First-principles data

When a surface Hf atom (bonded to 5 O, and to F of the adsorbate; 4.0 Å below the adsorbate-free surface's top heavy atom) beside reacted XeF2 (split into Xe (with no bond to the surface) and 2 × F (on Hf)) on amorphous HfO2 with a surface fluorine density of 6.7 nm⁻² (coverage 0.84 per nm²) is calculated with r2SCAN ΔSCF on r2SCAN+rVV10 geometries (remark: its lab check passed, but had no case like this; one small patch, and a learned potential made the glass; the surface is metastable, as it has a lower form; other products may be lower; less sure for a transition metal in a compound), the Hf 4f7/2 core-level shift with respect to the substrate line is 0.42 eV, the ΔBE_initial(Hf 4f7/2) vs. substrate peak is 0.29 eV and the screening component of the substrate-referenced hafnium 4f7/2 binding-energy shift is 0.13 eV.